Calculated properties

When a neutral Ga monovacancy in rhombohedral GaAlSb$_2$ (R3m) (under gallium-rich conditions) is calculated with r2SCAN, the ΔE$_f$ is 2.75 eV.
When a neutral Te vacancy in CuIn2AsTe2 (I-4m2) (Te-rich) is calculated with r2SCAN+rVV10, the ΔE$_f$ is 2.25 eV.
We ran r2SCAN on a neutral Mg vacancy in MgZrN2 (I41/amd) (Mg-rich) and found that its ΔE$_f$ is 5.52 eV.
When a neutral O monovacancy in tetragonal Mg$_2$CdZnO$_4$ (I$\bar{4}$2m) (under oxygen-rich conditions) is calculated with r2SCAN, the ΔE$_f$ is 4.41 eV.
We ran r2SCAN on a neutral O monovacancy in tetragonal SrTi$_2$Nb$_2$O$_6$ (P4/mmm) (under oxygen-rich conditions) and found that its ΔE$_f$ is 5.53 eV.
When a neutral O vacancy in Cs2Ti5O11 (C2/m) (O-rich) is calculated with r2SCAN+U, the ΔE$_f$ is 5.44 eV.
When a neutral In monovacancy in orthorhombic NaInCl$_4$ (Pbcn) (under indium-rich conditions) is calculated with r2SCAN+rVV10, the ΔE$_f$ is 6.95 eV.
We ran r2SCAN+rVV10 on a neutral Te monovacancy in trigonal Sn$_2$Sb$_2$Te$_5$ (P$\bar{3}$m1) (under tellurium-rich conditions) and found that its ΔE$_f$ is 1.74 eV.
We ran HSE06 on a neutral Se monovacancy in rhombohedral Zn$_5$Se$_4$S (R3m) (under selenium-rich conditions) and found that its ΔE$_f$ is 3.83 eV.
When a neutral Te vacancy in Cu2GeTe3 (Imm2) (Te-rich) is calculated with r2SCAN+rVV10, the ΔE$_f$ is 1.54 eV.
We ran r2SCAN on a neutral Ge monovacancy in tetragonal CrGeO$_4$ (I4$_1$md) (under germanium-rich conditions) and found that its ΔE$_f$ is 8.03 eV.
We ran r2SCAN on a neutral Co vacancy in ScCo2Ga (Fm-3m) (Co-rich) and found that its ΔE$_f$ is 0.38 eV.
When a neutral Se monovacancy in chalcopyrite AgAlSe$_2$ (under selenium-rich conditions) is calculated with HSE06, the ΔE$_f$ is 3.19 eV.
We ran PBEsol on a neutral N monovacancy in NaCl-type ThN (under nitrogen-rich conditions) and found that its ΔE$_f$ is 3.99 eV.
We ran r2SCAN on a neutral O monovacancy in monoclinic Ti(CO$_3$)$_2$ (P2$_1$/c) (under oxygen-rich conditions) and found that its ΔE$_f$ is 4.36 eV.
When a neutral O monovacancy in monoclinic Na$_2$MgGeO$_4$ (Pc) (under oxygen-rich conditions) is calculated with r2SCAN, the ΔE$_f$ is 4.64 eV.